Simulation summary

gaseous PMe2(NCO), name: (isocyanato)dimethylphosphine by ωB97M-V//ωB97X-D3(BJ) (remark: the ion is at best metastable) -> N 2p share of the extra electron's orbital in the fragmented anion 39 %, O 2p share of the extra electron's orbital in the fragmented anion 28 %, P 3p share of the extra electron's orbital in the fragmented anion 23 %, C 2p share of the extra electron's orbital in the fragmented anion 7 %, root-mean-square radius of the extra electron's orbital in the fragmented anion 2.3 Å